DFT results

At the r²SCAN level, an O atom (bonded to 4 Zn; 2.87 Å from the defect) at an O vacancy holding one H (charge -1; as H on metal; the missing O was bonded to 2 In and 2 Zn; nearest metals Zn at 1.9 Å, In at 2.0 Å, In at 2.5 Å, Zn at 2.8 Å and In at 3.5 Å) in amorphous InGaZnO4 (cooled at 270 K/ps) (remark: not checked against measurements; a learned potential made the glass; metals trap two of the electrons, and in HSE06 such forms are almost never as stable as charge +1; includes a lasting rearrangement of the glass; without the cell's charged background, about 0.2 eV higher per unit of positive charge; with the core hole its sign may differ) shows an initial-state O 1s binding-energy shift (relative to its element's mean in the defect-free film) of 0.43 eV and an initial-state O 1s binding-energy shift (relative to the same atom without the defect) of 0.15 eV.